We ran derived from Berry phases for the Born charges (r²SCAN+U) on FeV₂O₆ in No. 12 and found that its largest principal Born charge of V is 6.38 e.
When CuMg₂V₂O₈ in No. 14 is calculated with derived from Berry phases for the Born charges (r²SCAN+U), the largest principal Born charge of V is 4.20 e.
We ran derived from Berry phases for the Born charges (r²SCAN+U) on MnVSbO6 in Pbcn and found that its largest principal Born charge of V is 5.38 e.
When orthorhombic CrVO4 in Cmcm is calculated with derived from Berry phases for the Born charges (r²SCAN), the largest principal Born charge of V is 4.86 e.
We ran derived from Berry phases for the Born charges (r²SCAN+U) on low-temperature trivanadium pentoxide and found that its largest principal Born charge of V is 6.52 e.
When ZnV₃O₈ in No. 45 is calculated with derived from Berry phases for the Born charges (r²SCAN+U), the largest principal Born charge of V is 6.01 e.
We ran derived from Berry phases for the Born charges (r²SCAN+U) on gadolinium vanadate (GdVO₄) in No. 141 and found that its largest principal Born charge of V is 4.92 e.
We ran derived from Berry phases for the Born charges (r²SCAN+U) on ScV2O6 in Cm and found that its largest principal Born charge of V is 7.52 e.
When MgV2O5 in Cmcm is calculated with derived from Berry phases for the Born charges (r²SCAN+U), the largest principal Born charge of V is 3.72 e.
When CaVO₂ in No. 166 is calculated with derived from Berry phases for the Born charges (r²SCAN+U), the largest principal Born charge of V is 1.89 e.